DFT results

Si(100)-(2×1), with one OH and one H on each dimer, and every OH on the same side of the row, band of the Si-H stretch of SiH bonded to three Si (one mode per cell) at the reacting site after the step O-H* + O-HfCl3* → (O)2HfCl2* + HCl (earlier: HfCl4 binds at O-H and loses Cl as HCl), 1.2 nm² cell by DFT (PBEsol) (remark: the product may have lower forms) => vibrational frequency in the harmonic approximation 2097 cm⁻¹
α-cristobalite SiO2(101) with 4.9 single silanols per nm², band of the Si-O stretch of OH bonded to Si (mixed with the motion of the slab's own bonds; bend of OH bonded to Si; 5 modes per cell) at the reacting site before the step Ta-O-H* + HfCl4 → Ta-O-HfCl3* + HCl (earlier: TaCl5 binds at O-H and loses Cl as HCl, then H2O replaces the grafted group's Cl with OH, releasing HCl (four times)), 1.6 nm² cell by DFT (PBEsol) (remark: such values missed their lab check in r2SCAN+rVV10) => intensity-weighted ⟨ν̃_harm⟩ 930 cm⁻¹
α-Al₂O₃ [R3̄c, rhombohedral], Ga-C pair (Ga_Al–C_O), charge +3, C1 symmetry, local vibrational mode: the highest of 2 by r2SCAN meta-GGA (remark: its lab check passed, but had no case like this) => vibrational frequency in the harmonic approximation 1059 cm⁻¹, harmonic frequency with ¹³C substituted for ¹²C at the defect C atom 1032 cm⁻¹, harmonic frequency ω with an O atom 1.41 Å away from the defect's C labeled as ¹⁸O instead of ¹⁶O 1045 cm⁻¹
GaAs, H-vacancy pair (Hᵢ–V_As), charge +2, C3v symmetry, local vibrational mode: the highest of 2, mainly a stretch of Ga-H by r2SCAN meta-GGA => vibrational frequency in the harmonic approximation 1641 cm⁻¹, harmonic vibrational frequency (64-site supercell, single k-point) 1626 cm⁻¹, harmonic wavenumber with deuterium substituted for the hydrogen atom of the defect 1169 cm⁻¹
pristine Ir(111) slab, band of the symmetric Ir-Si stretch of Si bonded to two C and two Ir (mixed with the skeletal bend at Si bonded to two C and two Ir; one mode per cell) at the reacting site after the step SiMe3* → SiMe2* + Me* (earlier: SiMe3(NMe2) dissociates at its bond to NMe2), 1.0 nm² cell by rev-vdW-DF2 (remark: such values missed their lab check in r2SCAN+rVV10; the product may have lower forms) => vibrational frequency in the harmonic approximation 331 cm⁻¹
A-type La₂O₃, Zr-N pair (Zr_La–N_O), charge +3, at a 4-fold site of O, C1 symmetry, local vibrational mode: the only one found about its light atoms, mainly a stretch of O-N by r2SCAN meta-GGA (remark: its lab check passed, but had no case like this) => vibrational frequency in the harmonic approximation 1076 cm⁻¹, localised-mode wavenumber in the harmonic approximation for ¹⁵N rather than ¹⁴N on the defect's N site 1056 cm⁻¹, harmonic frequency ω with an O atom 1.37 Å away from the defect's N labeled as ¹⁸O instead of ¹⁶O 1048 cm⁻¹
GaN, Be-Mn pair (Beᵢ–Mn_Ga), charge +2, Cs symmetry, local vibrational mode: the 3rd highest of 7, mostly of atoms other than the defect's Be, in a phonon gap by HSE06 at r²SCAN's lattice (remark: its lab check passed, but had no case like this) => vibrational frequency in the harmonic approximation 512 cm⁻¹
alpha-quartz GeO₂, Si-F pair (Si_Ge–F_O), charge +1, C1 symmetry, local vibrational mode: the highest of 9 by r2SCAN meta-GGA (remark: its lab check passed, but had no case like this; may lie within the host's longitudinal optical band) => vibrational frequency in the harmonic approximation 1041 cm⁻¹, wavenumber ν̃ in the harmonic approximation (Si-30 replacing Si-28 on the defect's Si site) 1033 cm⁻¹
NH₂/NH-terminated β-Si₃N₄(0001) (6.0 NH₂ nm⁻², 6.0 NH nm⁻²), band of the C-H stretch of CH bonded to two C and Ru (the higher in wavenumber of 2 such; 2 modes per cell) at the reacting site after the step Ru(chd)(CO)3 → Ru(chd)(CO)2* + CO (chd = 1,3-cyclohexadiene), 1.5 nm² cell by DFT (PBEsol) (remark: such values missed their lab check in r2SCAN+rVV10; the product may have lower forms) => intensity-weighted ⟨ν̃_harm⟩ 3100 cm⁻¹
Ge, Si-In pair (Si_Ge–In_Ge), at the measured lattice, charge -1, C3v symmetry, local vibrational mode: the 2nd highest of 2, mainly a stretch of In-Si by HSE06 hybrid DFT => harmonic vibrational frequency (64-site supercell, single k-point) 372 cm⁻¹
bare rutile SnO2(110), band of the Mo-O stretch of O bonded to Mo and Sn (one mode per cell) at the reacting site after the step MoO2Cl2 → MoO2Cl* + Cl*, 1.3 nm² cell by r²SCAN+rVV10 (remark: such values missed their lab check in r2SCAN+rVV10; the product may have lower forms) => vibrational frequency in the harmonic approximation 794 cm⁻¹
2H-WS₂, vacancy-N pair (V_W–N_S), 2H polytype, at the measured lattice, charge 0, Cs symmetry, local vibrational mode: the 2nd highest of 2 by r2SCAN meta-GGA => vibrational frequency in the harmonic approximation 497 cm⁻¹, localised-mode wavenumber in the harmonic approximation for ¹⁵N rather than ¹⁴N on the defect's N site 483 cm⁻¹
pristine Mo(110) slab, band of the antisymmetric C-H stretch of CH3 bonded to Si (2 modes per cell) at the reacting site after the step SiHMe3 → SiMe3* + H*, 1.1 nm² cell by rev-vdW-DF2 (remark: such values missed their lab check in r2SCAN+rVV10; the product may have lower forms) => intensity-weighted ⟨ν̃_harm⟩ 3004 cm⁻¹
Ru(0001) with 0.25 ML of O in hcp hollows, (2×2), band of the up-and-down vibration of H bonded to three Ru (2 modes per cell) at the reacting site after the step H2 → H* + H* (H2 dissociates at a bond to H), 1.0 nm² cell by rev-vdW-DF2 (remark: such values missed their lab check in r2SCAN+rVV10; the product may have lower forms) => intensity-weighted ⟨ν̃_harm⟩ 1161 cm⁻¹
(1̄11) facet of monoclinic HfO₂ hydroxylated to 2.3 terminal and 2.3 bridging OH sites per nm², band of the symmetric C-F stretch of CF bonded to C and two F (mixed with the skeletal bend at C bonded to C and two O; C-C stretch of C bonded to C and two O; one mode per cell) at the reacting site after the step OH* + CF3COOH → O2CCF3* + H2O, 1.3 nm² cell by rev-vdW-DF2 (remark: such values missed their lab check in r2SCAN+rVV10; the product may have lower forms) => vibrational frequency in the harmonic approximation 823 cm⁻¹
bixbyite In₂O₃ [Ia3̄, cubic], Si-Ga pair (Si_In–Ga_In), charge +1, C1 symmetry, local vibrational mode: the 2nd highest of 4 found about its light atoms, mainly a stretch of O-Si by HSE06 at r²SCAN's lattice (remark: its lab check passed, but had no case like this) => vibrational frequency in the harmonic approximation 770 cm⁻¹
pristine Al(111) slab, band of the Al-F stretch of F bonded to Al and Mo (mixed with the Mo-F stretch of F bonded to Mo; the higher in wavenumber of 2 such; one mode per cell) at the reacting site after the step MoF6 → MoF5* + F*, 1.1 nm² cell by rev-vdW-DF2 (remark: such values missed their lab check in r2SCAN+rVV10; the product may have lower forms) => vibrational frequency in the harmonic approximation 569 cm⁻¹
amorphous InGaZnO₄ with a surface OH density of 6.9 nm⁻², band of the Si-H stretch of SiH2 bonded to N and O (the higher in wavenumber of 2 such; one mode per cell) at the reacting site before the step O-H* + O-SiH2(NHtBu)* → (O)2SiH2* + tBuNH2 (earlier: SiH2(NHtBu)2 binds at O-H and loses NHtBu as tBuNH2), 1.2 nm² cell by DFT (PBEsol) (remark: such values missed their lab check in r2SCAN+rVV10; one small patch, and a learned potential made the glass) => vibrational frequency in the harmonic approximation 2176 cm⁻¹
ZB ZnS(110) at a coverage of 1 H₂S per top-layer Zn (2/3 as H₂S*, 1/3 as SH* + H*), band of the S-H stretch of weakly hydrogen-bonded SH2 bonded to Zn (the 2nd highest in wavenumber of 3 such; one mode per cell) at the reacting site before the step S-H* + SiMe3(NMe2) → S-SiMe3* + HNMe2, 1.2 nm² cell by r²SCAN+rVV10 => vibrational frequency in the harmonic approximation 2395 cm⁻¹, vibrational wavenumber in the harmonic approximation with hydrogen exchanged for deuterium 1721 cm⁻¹
wurtzite AlN [P63mc], Mg on Al's site next to interstitial H, charge 0, Cs symmetry, local vibrational mode: the 3rd highest of 3, a bend or wag of H across its bond to N by r2SCAN meta-GGA => vibrational frequency in the harmonic approximation 1002 cm⁻¹
4H-SiC [P6₃mc, hexagonal], S-C pair (S_C–C_Si), 4H polytype, charge +1, Cs symmetry, local vibrational mode: the only one, mostly of atoms other than the defect's C, in a phonon gap by r2SCAN meta-GGA (remark: its lab check passed, but had no case like this) => vibrational frequency in the harmonic approximation 697 cm⁻¹
baddeleyite (ZrO₂), vacancy-Si pair (V_Zr–Si_Zr), charge -4, C1 symmetry, local vibrational mode: the 2nd highest of 3, mainly a stretch of O-Si by r2SCAN meta-GGA (remark: its lab check passed, but had no case like this) => vibrational frequency in the harmonic approximation 1018 cm⁻¹, wavenumber ν̃ in the harmonic approximation (Si-30 replacing Si-28 on the defect's Si site) 1011 cm⁻¹, harmonic frequency ω with an O atom 1.58 Å away from the defect's Si labeled as ¹⁸O instead of ¹⁶O 984 cm⁻¹
InP, O-C pair (O_P–C_P), charge 0, Cs symmetry, local vibrational mode: the 5th highest of 6 by r2SCAN meta-GGA (remark: the structure may be metastable in r2SCAN) => vibrational frequency in the harmonic approximation 387 cm⁻¹, harmonic wavenumber after ¹⁶O → ¹⁸O isotopic substitution of the defect's oxygen 367 cm⁻¹
pristine W(110) slab, band of the twist of CH2 bonded to C and S (mixed with the rock of CH3 bonded to C; one mode per cell) at the reacting site after the step EtSH → SEt* + H* (EtSH dissociates at a bond to H), 1.1 nm² cell by r²SCAN+rVV10 (remark: such values missed their lab check in r2SCAN+rVV10; the product may have lower forms) => vibrational frequency in the harmonic approximation 1006 cm⁻¹, vibrational wavenumber in the harmonic approximation with hydrogen exchanged for deuterium 747 cm⁻¹
HfZrO4 [Pc], Ga on Hf's site next to N on O's site, polar orthorhombic phase, Hf and Zr in alternate (001) planes, charge +3, at a 3-fold site of O, C1 symmetry, local vibrational mode: the 2nd highest of 2 found about its light atoms, an asymmetric O-N-O stretch by HSE06 at r²SCAN's lattice (remark: its lab check passed, but had no case like this; further local modes may be missing) => vibrational frequency in the harmonic approximation 1096 cm⁻¹